First-principles data

At the PBEsol level, the (001) surface of Ca2Ir2GaAl (space group C2/c) (4.2 Å film) shows a surface energy of 1.2 J/m².
According to r2SCAN, the (110) face of tetragonal cadmium(II) telluride (CdTe) (space group P4_2/mnm) (8.4-Å-thick slab) has a surface energy of 0.8 J/m².
According to PET-OMat-S (machine-learned potential), the (110) face of orthorhombic AlZr3N (space group Cmcm) (12.8-Å-thick slab) has a surface energy of 1.8 J/m².
At the MACE-MPA-0 (machine-learned potential) level, the (001) surface of Hf4ZrC5 (space group I4/m) (9.2 Å film) shows a surface energy of 2.0 J/m².
According to HISS, the (100) face of tetragonal CoWZrSi2 (space group I-4m2) (5.6-Å-thick slab) (remark: doubtful: it includes the strain energy of another functional's geometry) has a surface energy of 2.4 J/m².
At the HSE06 level, the (100) face of tetragonal AgAu4Pd4 (space group I4/mmm) (8.4-Å-thick slab) (remark: doubtful: it includes the strain energy of another functional's geometry) shows a surface energy of 1.4 J/m².
According to rev-vdW-DF2, the (110) surface of Pt5Zn4Ga (space group P4/mmm) (8.0 Å film) (remark: doubtful: it includes the strain energy of another functional's geometry) has a surface energy of 1.7 J/m².
At the r2SCAN level, the (110) face of orthorhombic Ga2ZnSr (space group Cmcm) (8.5-Å-thick slab) shows a surface energy of 0.8 J/m².
According to GAM, the (110) surface of Ag2Cu7 (space group Immm) (8.4 Å film) (remark: doubtful: it includes the strain energy of another functional's geometry) has a surface energy of 1.0 J/m².
At the r2SCAN+SOC level, the (010) face of orthorhombic Cu5PtSc6 (space group Cmmm) (13.6-Å-thick slab) (remark: doubtful: it includes the strain energy of another functional's geometry) shows a surface energy of 1.4 J/m².
At the MACE-MPA-0 (machine-learned potential) level, the (110) face of tetragonal La5SiTe4 (space group I4/m) (14.2-Å-thick slab) shows a surface energy of 0.5 J/m².
According to LDA, the (110) face of cubic SnZnBa2 (space group Fm-3m) (5.8-Å-thick slab) (remark: doubtful: it includes the strain energy of another functional's geometry) has a surface energy of 0.5 J/m².
According to r2SCAN+rVV10, the (100) face of tetragonal PdMgSrGe2 (space group I-4m2) (4.3-Å-thick slab) has a surface energy of 1.1 J/m².
At the PBEsol level, the (11-20) surface of InAl4P3Sb2 (space group R3m) (8.2 Å film) shows a surface energy of 0.6 J/m².
At the PBEsol level, the (11-20) face of hexagonal Na6AsBi (space group P-6m2) (10.5-Å-thick slab) shows a surface energy of 0.3 J/m².
At the r2SCAN level, the (110) face of tetragonal AlCo2W (space group P4/mmm) (5.7-Å-thick slab) shows a surface energy of 3.0 J/m².
According to SG4, the (11-20) surface of TiCu2Al4 (space group R3m) (4.2 Å film) (remark: doubtful: it includes the strain energy of another functional's geometry) has a surface energy of 1.5 J/m².
According to AM05, the (110) surface of CsRbTe3 (space group Cmc21) (6.8 Å film) (remark: doubtful: it includes the strain energy of another functional's geometry) has a surface energy of 0.1 J/m².
At the MS0 level, the (11-20) face of rhombohedral SnPbPo2 (space group R-3m) (9.2-Å-thick slab) (remark: doubtful: it includes the strain energy of another functional's geometry) shows a surface energy of 0.3 J/m².
At the HISS+SOC level, the (100) surface of La2NiAl4Ge2 (space group I4/mmm) (8.5 Å film) (remark: doubtful: it includes the strain energy of another functional's geometry) shows a surface energy of 1.1 J/m².
According to PBEsol, the (101) face of tetragonal PdMo2V3 (space group P4/mmm) (8.7-Å-thick slab) has a surface energy of 2.8 J/m².
According to r2SCAN, the (11-20) surface of Zn3Al (space group R-3m) (4.2 Å film) has a surface energy of 0.9 J/m².
At the r2SCAN level, the (101) face of tetragonal CuFe4Hf5 (space group P4/mmm) (12.1-Å-thick slab) shows a surface energy of 2.8 J/m².
According to PET-OMat-S (machine-learned potential), the (100) face of monoclinic Ni3Pt4Fe2 (space group C2/m) (7.8-Å-thick slab) has a surface energy of 2.1 J/m².